## PtGeSe4 (space group C2/m)
r2SCAN+rVV10 results
first-order pressure coefficient of the electronic gap: -150 meV/GPa
calculated dE_g/d ln V: 5.05 eV
calculated change in the smallest direct energy gap per unit volumetric strain: 3.56 eV
bulk modulus −V(∂P/∂V): 33.8 GPa

## Tl2CdNp3O12 (space group C2/m)
r2SCAN results
formation energy from the elements: -2.3 eV per atom

## K4BeBi2 (space group R-3m)
r2SCAN+rVV10 results
mean Bader atomic volume of potassium: 27.1 Å^3
mean Bader atomic volume of beryllium: 8.4 Å^3
mean Bader atomic volume of bismuth: 81.2 Å^3

## MgPt2Zn2 (space group C2/m)
r2SCAN results
Pt 5d PDOS at E_F (states/eV/Pt atom): 0.23
Zn 3d PDOS at E_F (states/eV/Zn atom): 0.008